DFT results

According to DFT (PBEsol), intermetallic Fe2Ni (#164) has a volume of 11 Å³ per atom.